Calculated properties

The Na<sub>C</sub> defect in β-silicon carbide (off-site Na, q = +2, total spin moment 1 μ<sub>B</sub>) was studied in PBEsol (partly with r2SCAN force constants) + T-matrix (remark: not checked against measurements; the defect's scattering is probably a little low; a charged defect's resonance can depend on the cell's size; leaves out scattering by the defect's spin or reorientation; from a small supercell, whose images affect the defect strongly; rough, as an atom is too loosely held to be harmonic), where its lowest resonant phonon-scattering frequency (sharp or broad, from the scattering phase shifts) equals 1.3 THz. Within r2SCAN + T-matrix, Ir on Al's site in wurtzite AlN (P63mc) (charge +2) (remark: not checked against measurements; the defect's scattering is probably a little low; a charged defect's resonance can depend on the cell's size) is found to have a lowest resonant phonon-scattering frequency (sharp or broad, from the scattering phase shifts) of 2.3 THz.